Computed values

With DFT-HSE06, we obtain for Nb2Rh3Ta in P4/mmm (remark: doubtful: it includes the strain energy of another functional's geometry) a ΔH_f of -0.57 eV atom⁻¹.